tetragonal Zn3P2(100)/orthorhombic SrZrO3(001) heterostructure, lattice match 3
functional: r²SCAN+rVV10 with HSE06 band edges
valence offset (film less substrate): 3.49 eV
conduction offset (film less substrate): -0.647 eV

WC-type MoP(10-11)/hexagonal Co(0001) stack
functional: r²SCAN+rVV10
work of separation: 4.16 J/m²
shortest distance across: 2.34 Å
contact potential: -0.778 eV

antifluorite Rh2P(110)/tetragonal CdZnTe2(100) [zincblende (110)] stack
functional: r²SCAN+rVV10
shortest distance across: 2.62 Å
interface dipole: 0.378 eV

SnO/WS2 van der Waals heterostructure
functional: r²SCAN+rVV10
binding energy: 13.4 meV/Å²
spacing: 3.77 Å
interface dipole: -0.0904 eV

fcc Al(110)/orthorhombic W2C(010) stack
functional: r²SCAN+rVV10
work of separation: 4.03 J/m²
shortest distance across: 2.04 Å
contact potential: -0.632 eV

GaN/In0.1875Al0.3125Ga0.5N, coherently strained to (10−10)-oriented GaN
functional: HSE06+SOC
electron barrier from the first layer into the second: -0.155 eV
theoretical first layer's gap: 3.22 eV
theoretical second layer's gap: 3.18 eV

fcc Pt(100)/orthorhombic GeAsSe(001) stack
functional: r²SCAN+rVV10
shortest distance across: 2.38 Å
interface dipole: 0.807 eV

orthorhombic Ni2Ge(101)/tetragonal AgInSe2(110) stack
functional: r²SCAN+rVV10
remark: this method failed a lab check: work of separation
work of separation: 1.38 J/m²